Calculated properties

Q: What does transition-state theory on optB88-vdW//r2SCAN+rVV10 give for the reaction [C5H7O2]* + Ru(EtCp)(NC4H4) → EtCp* + [C5H7O2]Ru(NC4H4)* (Ru(EtCp)(NC4H4) = (ethylcyclopentadienyl)(pyrrolyl)ruthenium) at a full inhibitor layer of acetylacetone (enol) (bound by Hacac → C5H7O2* + ½ H2; 3.4 per nm²) on bare TiN(100) (1.78 nm² cell, gas at 10 Pa) (remark: not checked against measurements; from a constrained structure, not a true saddle; its electronic state is in doubt; the final products' energy is unknown; with estimated vibrations)?
A: The common logarithm of the net per-site reaction rate in s⁻¹ at 150 °C, competition from other reactions ignored is -73.1, the common logarithm of the net per-site reaction rate in s⁻¹ at 250 °C, competition from other reactions ignored is -59.4 and the common logarithm of the net per-site reaction rate in s⁻¹ at 350 °C, competition from other reactions ignored is -50.0.

Q: What does transition-state theory on rev-vdW-DF2//r2SCAN+rVV10 give for the reaction Ru(acac)3 → Ru(acac)2* + acac* (Ru(acac)3 = tris(acetylacetonato)ruthenium) at a full inhibitor layer of acetic acid (bound by AcOH → C2H3O2* + ½ H2; 7.6 per nm²) on bare Ru(0001) (1.57 nm² cell, gas at 10 Pa) (remark: not checked against measurements; a surface atom is drawn up, over an unknown barrier; from a constrained structure, not a true saddle; the final products' energy is unknown; with estimated vibrations)?
A: The common logarithm of the net per-site reaction rate in s⁻¹ at 150 °C, competition from other reactions ignored is -69.1, the common logarithm of the net per-site reaction rate in s⁻¹ at 250 °C, competition from other reactions ignored is -57.3 and the common logarithm of the net per-site reaction rate in s⁻¹ at 350 °C, competition from other reactions ignored is -49.3.

Task: estimate the transition-state theory on rev-vdW-DF2//r2SCAN+rVV10 result for the reaction Hf(NMe2)4 → Hf(NMe2)3* + NMe2* (Hf(NMe2)4 = tetrakis(dimethylamido)hafnium) at a full inhibitor layer of CF3C2H4SH (bound by CF3C2H4SH → C3H4SF3* + ½ H2; 6.1 per nm²), less one molecule per cell, on W (110), bare (surface cell area 1.48 nm², p = 10 Pa) (remark: not checked against measurements; a surface atom is drawn up, over an unknown barrier; from a constrained structure, not a true saddle; the final products' energy is unknown; the reference layer relaxed to a lower form; with estimated vibrations).
Answer: common logarithm of the net per-site reaction rate in s⁻¹ at 150 °C, competition from other reactions ignored -65.1, common logarithm of the net per-site reaction rate in s⁻¹ at 250 °C, competition from other reactions ignored -54.0 and common logarithm of the net per-site reaction rate in s⁻¹ at 350 °C, competition from other reactions ignored -46.4

Q: What does transition-state theory on rev-vdW-DF2//r2SCAN+rVV10 give for the reaction [C6H5N]H* + HfCl4 → [C6H5N]HfCl3* + HCl at a full inhibitor layer of aniline (bound by aniline → C6H6N* + H*; 1.7 per nm²), less one molecule per cell, on adsorbate-free amorphous HfO$_{2}$ (surface cell area 1.19 nm², p = 10 Pa) (remark: not checked against measurements; from a constrained structure, not a true saddle; one patch of a glass that a learned potential made; the reference layer relaxed to a lower form; the true top may be higher; with estimated vibrations)?
A: The common logarithm of the net per-site reaction rate in s⁻¹ at 150 °C, competition from other reactions ignored is -7.7, the common logarithm of the net per-site reaction rate in s⁻¹ at 250 °C, competition from other reactions ignored is -3.7 and the common logarithm of the net per-site reaction rate in s⁻¹ at 350 °C, competition from other reactions ignored is -1.0.

Q: What does transition-state theory on rev-vdW-DF2//r2SCAN+rVV10 give for the reaction Ru(tmm)(CO)3 → Ru(tmm)(CO)2* + CO (Ru(tmm)(CO)3 = tricarbonyl(trimethylenemethane)ruthenium) at a full inhibitor layer of phenylphosphonic acid (bound by PhPO3H2 + OH* → PC6H6O3* + H2O; 3.4 per nm²) on amorphous SiO$_{2}$ with 4.1 OH/nm² (surface cell area 1.45 nm², p = 10 Pa) (remark: not checked against measurements; from a constrained structure, not a true saddle; one patch of a glass that a learned potential made; the final products' energy is unknown; the slab has a lower form; with estimated vibrations)?
A: The common logarithm of the net per-site reaction rate in s⁻¹ at 150 °C, competition from other reactions ignored is -74.5, the common logarithm of the net per-site reaction rate in s⁻¹ at 250 °C, competition from other reactions ignored is -60.6 and the common logarithm of the net per-site reaction rate in s⁻¹ at 350 °C, competition from other reactions ignored is -51.1.

Q: What does transition-state theory on optB88-vdW//r2SCAN+rVV10 give for the reaction O-H* + Ru(tmm)(CO)3 → O-Ru(CO)3(tmm·H)* (Ru(tmm)(CO)3 = tricarbonyl(trimethylenemethane)ruthenium) at a full inhibitor layer of bis(dimethylamino)dimethylsilane (bound by SiMe2(NMe2)2 + H* → SiC4H12N* + C2H7N; 2.0 per nm²) on amorphous MoO$_{3}$ slab with a surface OH density of 4.1 per nm², modeling the native oxide on molybdenum (surface cell area 1.46 nm², p = 10 Pa) (remark: not checked against measurements; a structure isn't fully relaxed; from a constrained structure, not a true saddle; one patch of a glass that a learned potential made; the product can fall back, so it assumes a further step that takes 1 s; with estimated vibrations)?
A: The common logarithm of the net per-site reaction rate in s⁻¹ at 150 °C, competition from other reactions ignored is -11.4, the common logarithm of the net per-site reaction rate in s⁻¹ at 250 °C, competition from other reactions ignored is -11.7 and the common logarithm of the net per-site reaction rate in s⁻¹ at 350 °C, competition from other reactions ignored is -12.0.

Task: estimate the transition-state theory on optB88-vdW//r2SCAN+rVV10 result for the reaction MoO2(acac)2 → C10H13MoO6* + H* (by C-H scission, with the H going to the surface's N; MoO2(acac)2 = bis(acetylacetonato)dioxomolybdenum) on distorted bare cubic TaN(100) surface (surface cell area 1.54 nm², p = 10 Pa) (remark: r2SCAN+rVV10 missed its lab check on sticking probabilities; a structure isn't fully relaxed; crowded by its periodic images; its electronic state is in doubt; other bonds change too; the adsorbed molecule has a nearly broken bond; the ideal slab's distortion is peculiar to this cell; the product can fall back, so it assumes a further step that takes 1 s; with estimated vibrations).
Answer: common logarithm of the net per-site reaction rate in s⁻¹ at 150 °C, competition from other reactions ignored -5.6, common logarithm of the net per-site reaction rate in s⁻¹ at 250 °C, competition from other reactions ignored -4.7, common logarithm of the net per-site reaction rate in s⁻¹ at 350 °C, competition from other reactions ignored -4.1 and common logarithm of the net per-site reaction rate in s⁻¹ at 450 °C, competition from other reactions ignored -3.6

Q: What does transition-state theory on optB88-vdW//r2SCAN+rVV10 give for the reaction [C4H9O3P]H* + HfCl4 → [C4H9O3P]HfCl3* + HCl at a full inhibitor layer of butylphosphonic acid (bound by BuPO3H2 + OH* → PC4H10O3* + H2O; 1.4 per nm²) on amorphous WO$_{3}$ with an OH density of 4.1 nm⁻², as a model of native W oxide (surface cell area 1.46 nm², p = 10 Pa) (remark: not checked against measurements; an unconfirmed saddle; one patch of a glass that a learned potential made; with estimated vibrations)?
A: The common logarithm of the net per-site reaction rate in s⁻¹ at 150 °C, competition from other reactions ignored is 4.2, the common logarithm of the net per-site reaction rate in s⁻¹ at 250 °C, competition from other reactions ignored is 4.1 and the common logarithm of the net per-site reaction rate in s⁻¹ at 350 °C, competition from other reactions ignored is 4.1.

Q: What does transition-state theory on optB88-vdW//r2SCAN+rVV10 give for the reaction [C2H3O2]* + CoCp2 → C5H5* + [C2H3O2]Co(C5H5)* (CoCp2 = bis(cyclopentadienyl)cobalt) at a full inhibitor layer of acetic acid (bound by AcOH → C2H3O2* + ½ H2; 6.8 per nm²) on Co (0001), bare (surface cell area 1.47 nm², p = 10 Pa) (remark: not checked against measurements; a structure isn't fully relaxed; from a constrained structure, not a true saddle; its electronic state is in doubt; the final products' energy is unknown; with estimated vibrations)?
A: The common logarithm of the net per-site reaction rate in s⁻¹ at 150 °C, competition from other reactions ignored is -41.3, the common logarithm of the net per-site reaction rate in s⁻¹ at 250 °C, competition from other reactions ignored is -33.6 and the common logarithm of the net per-site reaction rate in s⁻¹ at 350 °C, competition from other reactions ignored is -28.4.

Q: What does transition-state theory on r2SCAN+rVV10 give for the reaction Ru(acac)2(CO)2 → Ru(acac)(CO)2* + acac* (Ru(acac)2(CO)2 = bis(acetylacetonato)dicarbonylruthenium) on wurtzite-type CoO(0001) surface with a bridging OH coverage of 5.7 nm⁻² (model of the native oxide of Co) (surface cell area 1.40 nm², p = 10 Pa) (remark: this method missed its lab check on sticking probabilities; a lower path may exist; a lower, reacted state exists; the product can fall back, so it assumes a further step that takes 1 s)?
A: The common logarithm of the net per-site reaction rate in s⁻¹ at 150 °C, competition from other reactions ignored is -4.6, the common logarithm of the net per-site reaction rate in s⁻¹ at 250 °C, competition from other reactions ignored is -4.4, the common logarithm of the net per-site reaction rate in s⁻¹ at 350 °C, competition from other reactions ignored is -4.7 and the common logarithm of the net per-site reaction rate in s⁻¹ at 450 °C, competition from other reactions ignored is -6.2.

Task: estimate the transition-state theory on ωB97M-V//r2SCAN+rVV10 result for the reaction MoH(MeCp)(CO)(NO)* + H2 → MoH2(CO)(NO)* + MeCpH on Si(100)-(2×1), with one H on each dimer atom, carrying the product of Mo(MeCp)(CO)2(NO) → Mo(MeCp)(CO)(NO)* + CO (1.18 nm² cell, gas at 10 Pa) (remark: not checked against measurements; a lower path may exist; other bonds change too; the product can fall back, so it assumes a further step that takes 1 s).
Answer: common logarithm of the net per-site reaction rate in s⁻¹ at 150 °C, competition from other reactions ignored -28.0, common logarithm of the net per-site reaction rate in s⁻¹ at 250 °C, competition from other reactions ignored -22.9, common logarithm of the net per-site reaction rate in s⁻¹ at 350 °C, competition from other reactions ignored -18.1 and common logarithm of the net per-site reaction rate in s⁻¹ at 450 °C, competition from other reactions ignored -14.6

Q: What does transition-state theory on rev-vdW-DF2//r2SCAN+rVV10 give for the reaction [C6H6N]* + Ru(tmm)(CO)3 → [C6H6N]Ru(tmm)(CO)2* + CO (Ru(tmm)(CO)3 = tricarbonyl(trimethylenemethane)ruthenium) at a full inhibitor layer of aniline (bound by aniline → C6H6N* + ½ H2; 3.4 per nm²), less one molecule per cell, on bare W-terminated WC(0001) (surface cell area 0.88 nm², p = 10 Pa) (remark: not checked against measurements; from a constrained structure, not a true saddle; the layer has a lower form; with estimated vibrations)?
A: The common logarithm of the net per-site reaction rate in s⁻¹ at 150 °C, competition from other reactions ignored is -16.3, the common logarithm of the net per-site reaction rate in s⁻¹ at 250 °C, competition from other reactions ignored is -10.7 and the common logarithm of the net per-site reaction rate in s⁻¹ at 350 °C, competition from other reactions ignored is -8.6.